Simulation summary

TS2 for Ge–O cleavage in Ge(OGeH3)2(OH)-OGeH3 (GeO2 cluster model) by HF + H3O⁺ in water (3 further explicit waters, etchant at 1 mol/L, its parts already together, associative path; at this point: Ge-O breaks) was studied in ωB97M-V/SMD//B3LYP-D4, where its Wiberg bond index of the Ge–O bond to the leaving group equals 0.14, its intrinsic atomic orbital partial charge on the central germanium atom equals 1.78 e and its intrinsic atomic orbital (IAO) charge of the departing oxygen equals -0.80 e.